C2 Ta1 Zr1 (R-3m), start: r²SCAN / G₀W₀@r2SCAN / G0W0 quasiparticle weight at the Fermi level (r2SCAN starting point) 0.75 / band narrowing at EF from r2SCAN to G0W0 -3 % / r2SCAN+G0W0 occupied QP bandwidth 7.41 eV
(01-12)-oriented C1 Fe3 Ga1 surface (Pm-3m) / r2SCAN / work function φ 4.4 eV
C14 MoBe2 (P63/mmc) / r2SCAN+rVV10 / ΔEf -0.3 eV/atom
BaCa2(AsO4)2 (R-3) / G₀W₀@r2SCAN (with r2SCAN's spin-orbit coupling added) / theoretical minimum direct band gap (G0W0+SOC) 7.24 eV / theoretical G0W0+SOC direct–fundamental gap difference 0.16 eV
Pb2PoTe (R-3m) / r2SCAN+rVV10 / total magnetic moment per atom 0.0 μB per atom
N4 Nb5 (I4/m) / r2SCAN / ΔEf -1.1 eV/atom
Mg2 S1 Te1 (R3m) / Boltzmann equation in r2SCAN+rVV10 / ratio of maximum to minimum directional lattice thermal conductivity at 300 K from the Boltzmann transport equation with the r2SCAN functional 1.54 / smallest principal value of the lattice thermal conductivity tensor at 300 K from the Boltzmann transport equation with r²SCAN 8.34 W/(m K) / average frequency-normalised phonon broadening at 300 K from r2SCAN including dispersion interactions 0.9 % / lattice thermal conductivity (κxx + κyy + κzz)/3 at 300 K (r2SCAN, BTE) 11.35 W/(m K)
(010)-oriented B2 La5 N6 surface (C2/m) / r2SCAN / work function φ 2.5 eV
Ir2 Y2 Zn1 (Immm) / r2SCAN / atomic volume 20 Å3/atom
MnFeGa (P3m1) / r2SCAN / ΔEf -0.2 eV/atom
Sc2O3 (R-3c), temperature: 300 / r2SCAN / max. principal κL (300 K, BTE, r2SCAN) 15.82 W/(m K) / average LTC at 300 K excluding isotope scattering, from r2SCAN Boltzmann transport calculations 15.79 W/(m K) / four-phonon scattering fraction for heat-carrying modes at 300 K from the Boltzmann transport equation with r2SCAN 3.5 % / MFP below which phonons contribute 50% of κ_lat at 300 K (r²SCAN, BTE) 51.6 nm / κph,a (300 K, r2SCAN BTE) 15.82 W/(m K) / b-axis κl at T = 300 K obtained by solving the BTE with the r²SCAN functional 15.82 W/(m K) [experimental value: Sc2O3 (Ia-3): thermal conductivity = 16.5 W/(m K) (single crystal)]
Ca2 O8 Sn3 (C2/m) / r2SCAN / ΔEf -2.3 eV/atom